crystal; symmetry; system; experimental value; method; remark; result
rhombohedral WV4; R-3m; pressurized to 4.5 GPa; -; BLYP; -; density of states within about 0.2 eV of the Fermi level 1.409 states/eV per atom
monoclinic AlLaCaS4; P21/m; -; -; DFT (PBEsol); -; hole mass (harmonic mean over directions) 0.580 m_e
MoCu5; Cmmm; -; -; DFT-LDA; -; theoretical band gap 0.0 eV
tetragonal Bi2CuKO2S2; P-4m2; -; -; DFT-LDA; -; volume 18 Å³ per atom
monoclinic TlKO; C2/m; -; -; hybrid DFT (HSE06); -; mean electron mass 0.39 electron masses
triclinic KPH; P1; -; -; hybrid DFT (HSE06); -; "density 1.515 g/cm³; mean distance to the nearest neighbour 1.875 Å; lattice constant c 6.091 Å; mean distance from the K site to its first shell of neighbours 3.251 Å"
tetragonal CuNa2PS4; I-42m; -; -; vdW-DF-cx; -; volume 22 Å³ per atom
monoclinic Si2H7NS; Cc; -; -; hybrid DFT (HSE06); doubtful: it includes the strain energy of another functional's geometry; energy of formation -0.2 eV per atom
cubic BaKAs; F-43m; in the KBaSb lattice; -; hybrid DFT (HSE06); -; "theoretical smallest direct gap 1.661 eV; shear modulus (Hill average) 8.09 GPa; Young's modulus (Hill average) 19.60 GPa; elastic constant C11 32.61 GPa; elastic constant C12 0.72 GPa; elastic constant C44 4.94 GPa"
orthorhombic ordered Ta3Te1.5S0.5; Amm2; pressurized to 4 GPa; -; rev-vdW-DF2; doubtful; density of states within about 0.2 eV of the Fermi level 0.621 states/eV per atom
monoclinic Ni2PtPdZr4Si4; Pm; -; -; AM05; -; mean electron mass 0.88 electron masses
tetragonal Al3CoCu2; P4/mmm; -; -; SCAN; doubtful: it includes the strain energy of another functional's geometry; energy of formation -0.5 eV per atom
tetragonal ordered CaHf0.5Ti0.5O3; I4/m; pressurized to 6 GPa; -; GLLB-SC; doubtful; mean electron mass 1.14 electron masses
tetragonal Co4MoNb5; P4/mmm; in the Nb5MoRu4 lattice; -; DFT (r2SCAN); doubtful: the cells may be in different spin or electronic states, so their differences needn't come from the stated change; net moment 0.7 μB per atom
orthorhombic GaInS2Se; Cmc21; -; -; r2SCAN+D3(BJ); -; "hole mass (harmonic mean over directions) 0.825 m_e; median energy of the optical transitions 5.840 eV"
hexagonal xenon (Xe); P63/mmc; -; Xe (solid, Fm-3m): refractive index = 1.49 (40 K); LAK; -; "onset of strong absorption (10 per μm) 7.156 eV; reflectance at 589 nm 4.006 %; refractive index at 589 nm 1.500; extinction coefficient at 589 nm 0.000; refractive index at 193 nm 1.809; extinction coefficient at 193 nm 0.012"